DFT results

When the third intermediate in the aqueous cleavage of the Si-Si bond of SiH(SiH3)F-SiH3 (a cluster model of silicon) by NH2O⁻ (3 further explicit waters, etchant at 1 mol/L, associative path; at this point: with the bond broken and a new group on the center) is calculated with ωB97M-V/SMD//B3LYP-D4, the q_IAO(central Si) is 1.25 e and the intrinsic atomic orbital (IAO) charge of the departing silicon is -0.23 e. When the third transition state in the aqueous cleavage of the Si-H bond of SiH2(GeH3)-H (a cluster model of SiGe) by OH⁻ with N(CH3)4⁺ (3 further explicit waters, etchant at 1 mol/L, its parts already together, associative path; at this point: H transfer) is calculated with ωB97M-V/SMD//B3LYP-D4, the q_IAO(central Si) is 0.89 e and the intrinsic atomic orbital (IAO) charge of the departing hydrogen is -0.44 e. When the third transition state in the aqueous cleavage of the Si-P bond of SiH2(OH)-PH2 (a cluster model of phosphorus-doped silicon) by NH2O⁻ (3 further explicit waters, etchant at 1 mol/L, associative path; at this point: H transfer) is calculated with ωB97M-V/SMD//B3LYP-D4, the q_IAO(central Si) is 1.35 e and the intrinsic atomic orbital (IAO) charge of the departing phosphorus is -0.49 e.